First-principles data

rock salt SnTe, substitutional S on the Te site, 1-in-16 replacement by HSE06 (remark: doubtful: the cells may differ in a second way, such as a distortion that only some of them made, so their differences needn't come from the stated change) → substitution energy -0.07 eV